{"formula": "low-density a-InGaZnO₄ (ρ = 5.53 g/cm³)", "case": "Zn atom (neighbours O at 1.89, 2.16, 2.19 and 2.29 Å; H at 1.63 Å; nearest metal In at 2.92 Å; 1.63 Å from the defect) at interstitial H (charge -1; as H on metal; nearest metals Zn at 1.6 Å, In at 2.0 Å, Zn at 3.2 Å, Zn at 3.3 Å and In at 3.7 Å)", "xc": "HSE06 on r2SCAN geometries", "remark": "such values missed their lab check; a learned potential made the glass; usually not the lowest form at this charge", "electric quadrupole interaction constant C_Q(⁶⁷Zn) [MHz]": -26.6, "quadrupolar asymmetry": 0.75}
{"formula": "monoclinic HfO₂", "sg": "P2₁/c, no. 14", "case": "missing Hf atom complexed with Hf-site Si (VHf–SiHf), charge -3, spin 1/2, about C1 symmetry, nucleus: Hf with 7 O at 2.03 to 2.23 Å, 2.11 Å from the atom with the most spin", "xc": "HSE", "remark": "the isotropic part lacks core polarization", "Hf-177 isotropic HFCC [MHz]": -25.5, "dipolar ¹⁷⁷Hf hyperfine coupling constant T (A∥ = a_iso + 2T) [MHz]": -0.61}
{"formula": "reaction Rh(Cp)* + H* → Rh* + CpH* on Rh(111)", "xc": "harmonic transition-state theory on r2SCAN+rVV10//rev-vdW-DF2", "remark": "the same calculation in rev-vdW-DF2 missed its lab check on barriers; the path may rise further; a lower path, on which other bonds change too, may exist; only an estimate, as no saddle converged; the slab's lower magnetic state isn't used", "base-10 logarithm of the per-site forward rate constant in s⁻¹ at 200 °C and unit coverages": -5.4, "base-10 logarithm of the per-site forward rate constant in s⁻¹ at 300 °C and unit coverages": -2.1, "base-10 logarithm of the per-site forward rate constant in s⁻¹ at 400 °C and unit coverages": 0.2, "log10 of the backward rate constant in site⁻¹ s⁻¹ at 300 °C and unit coverages": 6.2}
{"formula": "4H-SiC", "sg": "P63mc", "case": "Ca on Si's site, 4H polytype, quasi-cubic (k) Si site, charge +1, 3 unpaired electrons, no free-carrier scattering, 1e20 defects/cm³, averaged over directions", "xc": "HSE06 (partly with r2SCAN force constants) + T-matrix and Boltzmann transport", "remark": "the same calculation in r2SCAN missed its lab check on dopants that give free carriers; the defect's scattering is probably a little low; leaves out scattering by the defect's spin or reorientation; from a small supercell, whose images affect the defect strongly", "lattice contribution to the thermal conductivity at 200 K [W/mK]": 240, "lattice contribution to the thermal conductivity at 400 K [W/mK]": 125, "lattice contribution to the thermal conductivity at 600 K [W/mK]": 88.9}
{"formula": "clean (100) surface of TiN", "case": "reaction [CH3O]* + Ru(EtCp)(dmpd) → dmpd* + [CH3O]Ru(EtCp) (Ru(EtCp)(dmpd) = (2,4-dimethylpentadienyl)(ethylcyclopentadienyl)ruthenium) at a full inhibitor layer of trimethoxy(propyl)silane (bound by Si(nPr)(OMe)3 → SiC5H13O2* + CH3O*; 1.7 per nm²), 1.78 nm² periodic slab model", "xc": "r2SCAN+rVV10", "remark": "not checked against measurements; from a constrained structure, not a true saddle", "ETS − E(separated reactants) [eV]": 4.43}
{"formula": "Ca₃Pd₂", "sg": "R3̄, no. 148", "case": "r²SCAN geometry", "xc": "LAK + Boltzmann transport with a constant relaxation time", "remark": "the same calculation in r2SCAN missed its lab check on Hall coefficients for a constant mean free path; a component's sign depends on the scattering that is assumed", "ordinary low-field Hall coefficient RH for B ∥ a at 295 K (negative for electrons) [×10⁻¹⁰ m³/C]": -3.87, "ordinary Hall resistivity per unit field ρH/B at 295 K for weak B along c (negative for electron-like conduction) [×10⁻¹⁰ m³/C]": -11.2, "orientationally averaged weak-field ordinary Hall coefficient at 295 K [×10⁻¹⁰ m³/C]": -6.32}
{"formula": "wurtzite GaN containing 8.33 at.% indium relative to total cations", "case": "(0001) film, εxx = εyy = -3%, single SQS cell (Ga₄₄In₄N₄₈)", "xc": "r²SCAN", "remark": "the same calculation in r2SCAN+rVV10 missed its lab check", "ε∞,⊥": 5.32, "ε∞,∥": 5.75}
{"formula": "bare (0001) face of ruthenium", "case": "reaction [C2H4S2]H* + Ru(EtCp)2 → [C2H4S2]Ru(EtCp)* + EtCpH (Ru(EtCp)2 = bis(ethylcyclopentadienyl)ruthenium) at a full inhibitor layer of 1,2-ethanedithiol (bound by ethanedithiol → C2H5S2* + ½ H2; 3.2 per nm²), 1.57 nm² periodic slab model", "xc": "optB88-vdW//r2SCAN+rVV10", "remark": "not checked against measurements", "ETS − E(separated reactants) [eV]": 0.99, "reaction barrier from the adsorbed state [eV]": 1.88, "energy change of reaction from isolated reactants to adsorbed products [eV]": 0.06}
{"formula": "gaseous MoO2I⁻", "case": "anion of: iododioxomolybdenum", "xc": "ωB97M-V//ωB97X-D3(BJ)", "ground state multiplicity M": 3}
{"formula": "a bilayer of α-In2Se3 (fourfold side down) on α-In2Se3 (fourfold side up) in AcBbA BcCaB stacking", "case": "sites lettered from the bottom, anions in capitals", "xc": "rev-vdW-DF2 in Quantum ESPRESSO on VASP's geometries", "remark": "not checked against measurements; a layer's own planes slip at some shifts, so it may keep its form only by symmetry", "ΔV (top vacuum − bottom vacuum) [mV]": -9.8}
{"formula": "the gas-phase dissociative ionization e⁻ + GaH(OMe) → Ga(OMe) + H⁺ + 2 e⁻", "xc": "ωB97M-V//ωB97X-D3(BJ)", "remark": "not checked against measurements", "thermochemical threshold Eth(0 K) [eV]": 14.44}
{"formula": "the reaction Ti(CH3)2Cp2* → Ti(CH2)(CH3)Cp2* + H* on Si-terminated TiSi(210) (axes b < c < a)", "xc": "harmonic transition-state theory on optB88-vdW//rev-vdW-DF2", "remark": "the same calculation in rev-vdW-DF2 missed its lab check on barriers; the barrier may be too low, as DFT didn't follow the whole path", "log10(k1/s⁻¹), forward step, T = 200 °C": 2.7, "log10(k1/s⁻¹), forward step, T = 300 °C": 4.4, "log10(k1/s⁻¹), forward step, T = 400 °C": 5.6, "log10 of the backward rate constant in site⁻¹ s⁻¹ at 300 °C and unit coverages": 2.3, "common logarithm of the reaction probability per molecule striking the surface from the gas at 300 °C": -3.4}
{"formula": "a-InGaZnO (In:Ga:Zn = 2:1:1)", "case": "O atom (of a hydroxyl; neighbours In at 2.16 Å (which has 5 O), In at 2.22 Å (6 O); H at 0.980 Å; 0.98 Å from the defect) at interstitial H (charge +1; as a hydroxyl; nearest metals Zn at 2.5 Å, In at 2.6 Å, In at 2.7 Å, In at 2.9 Å and In at 3.2 Å), 1 eV broadening, energies calibrated against the measured ZnO peak", "xc": "r2SCAN with half a core hole", "remark": "such values missed their lab check; a learned potential made the glass", "O K-edge onset energy (σ = 0.25 Mb) [eV]": 533.05, "O K-edge XAS intensity-weighted average energy (IWAE, 528–548 eV) [eV]": 539.51, "energy position of peak 1 of 3 in the O K-edge X-ray absorption near-edge structure [eV]": 534.9, "position of the 2nd of 3 oxygen K-edge absorption peaks [eV]": 537.8, "position of the 3rd of 3 oxygen K-edge X-ray absorption peaks [eV]": 541.0}
{"formula": "Nd:Hf₀.₅Zr₀.₅O₂ in the antipolar Pbca phase, 12.5 cation% Nd, with compensating V_O on 3.12% of O sites", "case": "0 GPa, Hf₁₄Zr₁₄Nd₄O₆₂ quasirandom supercell, single configuration", "xc": "HSE06 on r2SCAN+rVV10 geometries", "remark": "not checked against measurements", "relative energy with respect to the ferroelectric Pca2_1 phase [meV per formula unit]": 2.0}
{"formula": "gas-phase electron-impact dissociative ionization e + BH₃(CO) → BH₃⁺ + CO + 2e", "xc": "ωB97M-V//ωB97X-D3(BJ)", "remark": "not checked against measurements", "thermochemical threshold Eth(0 K) [eV]": 12.92}
{"formula": "CdI2-type CoO₂", "xc": "r2SCAN+rVV10//rev-vdW-DF2", "remark": "not checked against measurements; has imaginary modes; open d shells are described poorly without a U", "harmonic ΔG of formation from Co(s) + O₂(g) at 200 °C and 1 bar O₂ [eV atom⁻¹]": -0.750, "harmonic ΔG of formation from Co(s) + O₂(g) at 300 °C and 1 bar O₂ [eV atom⁻¹]": -0.688, "harmonic ΔG of formation from Co(s) + O₂(g) at 400 °C and 1 bar O₂ [eV atom⁻¹]": -0.626}
{"formula": "bare (111) face of platinum", "case": "tetrakis(dimethylamido)hafnium adsorbed on a full inhibitor layer of 3-hexyne (bound by hexyne → C6H9* + ½ H2; 3.0 per nm²), 1.67 nm² periodic slab model", "xc": "rev-vdW-DF2//r2SCAN+rVV10", "remark": "not checked against measurements", "adsorption energy for molecular (undissociated) adsorption, negative if favourable [eV]": -0.66}
{"formula": "gas-phase reaction cyclo[CH(SiH3)CHCHCHCH] → Cp + SiH3", "xc": "optB88-vdW//PBE0-D3(BJ)", "ΔHr(T = 298 K) [kJ/mol]": 280.0}
{"formula": "amorphous SiO2 with 4.1 OH per nm²", "case": "methoxytrimethylsilane adsorbed, 1.45 nm² cell, gas at 10 Pa", "xc": "transition-state theory on r2SCAN+rVV10", "remark": "not checked against measurements; one patch of a glass that a learned potential made; the slab has a lower form", "log10 of the equilibrium site occupancy (fraction of sites) by the intact molecule at 250 °C, neglecting reactions": -4.8}
{"formula": "F-43m SiGe host with aluminum incorporated at 3.12% of the germanium lattice positions (7.3×10²⁰ cm⁻³)", "case": "ordered alloy, neutral dopants in a periodic supercell, undoped r2SCAN lattice parameters, without SOC", "xc": "HSE06 on r2SCAN geometries", "remark": "not checked against measurements", "Fermi level position below the VBM in a rigid-band model of the undoped host with the same number of holes [eV]": 0.291, "N(EF) of the undoped host with rigid bands at the same hole concentration [per eV per cm³]": 4e+21}
{"formula": "adsorbate-free Mo (110) facet", "case": "F atom (bonded to C, and to Mo of the surface; F-C 1.45 Å, F-surface Mo 2.34 Å; one of 2 alike) of intact adsorbed hexafluorobutadiene, coverage = 0.89/nm2", "xc": "r2SCAN on r2SCAN+rVV10 geometries", "remark": "at best metastable, as a reacted form is lower", "F Bader charge (ground state) [e]": -0.65, "net Bader charge of the core-ionized fluorine atom, core-hole charge included [e]": 0.00, "increase in the adsorbate's Bader electron population with the core hole (an overestimate of the charge transfer)": 0.62, "difference between the highest and lowest initial-state F 1s shifts of like atoms [eV]": 0.27}
{"formula": "a 6-atom Ag cluster on bare Ge(100), with buckled dimers (p(2×2))", "case": "lowest form found, unreacted with the surface", "xc": "GGA-PBEsol", "remark": "the same calculation in r2SCAN+rVV10 missed its lab check", "per-atom energy with the bulk metal as zero [eV]": 0.41, "Eb = (E_slab + n E_atom − E_cluster/slab)/n [eV]": 2.68, "E_4 + E_2 − EN (adsorbed clusters, N the total number of atoms) [eV]": 0.59, "E_3 + E_3 − EN (adsorbed clusters, N the total number of atoms) [eV]": 1.01}
{"formula": "Nb adatom on freestanding N-doped divacancy graphene with 4 N atoms substituted at the vacancy edge", "case": "at the top of the penetration barrier", "xc": "r2SCAN+rVV10", "normal distance to the central plane of the 2D layer [angstrom]": 0.21, "Bader effective charge of Nb, positive for electron loss [e]": 1.91, "Nb magnetic moment (Hirshfeld) [Bohr magnetons]": 1.03, "total spin magnetic moment [Bohr magnetons]": 1, "r_min(Nb–N) [angstrom]": 1.94, "r_min(Nb–C) [angstrom]": 2.45}
{"formula": "Sr3Al2Sn2", "sg": "Immm", "case": "r2SCAN structure, axes a < b < c", "xc": "HSE06 + Boltzmann transport with a constant mean free path", "remark": "the same calculation in r2SCAN missed its lab check; a component's sign depends on the scattering that is assumed; so anisotropic that a polycrystal's value can lie far from the mean", "ordinary low-field Hall coefficient RH for B ∥ a at 295 K (negative for electrons) [×10⁻¹⁰ m³/C]": -4.48, "ordinary RH at 295 K (H ∥ b, low-field limit, negative if electron-like) [×10⁻¹⁰ m³/C]": -0.146, "ordinary Hall resistivity per unit field ρH/B at 295 K for weak B along c (negative for electron-like conduction) [×10⁻¹⁰ m³/C]": 1.06, "orientationally averaged weak-field ordinary Hall coefficient at 295 K [×10⁻¹⁰ m³/C]": -1.19}